{"compound": "GaBNP", "space_group": "No. 187", "method": "PBE+D3(BJ)", "remark": "doubtful", "lattice constant c [Å]": 6.715}
{"compound": "GaSb (gallium antimonide)", "space_group": "No. 186", "system": "lattice fixed to that of InSb", "method": "r2SCAN+D3(BJ)", "elastic constant C44 [GPa]": 23.14, "Poisson's ratio (Hill average)": 0.022, "longitudinal speed of sound in a polycrystal [km/s]": 3.386, "transverse speed of sound in a polycrystal [km/s]": 2.367, "elastic Debye temperature [K]": 234.8, "lab value": "unstrained GaSb (F-43m): longitudinal speed of sound = 4.26 km/s (298 K), transverse speed of sound = 2.52 km/s; unstrained GaSb (sphalerite, F-43m): Poisson's ratio = 0.3; unstrained GaSb (zincblende, F-43m): Debye temperature = 274 K (200 K, calorimetric)"}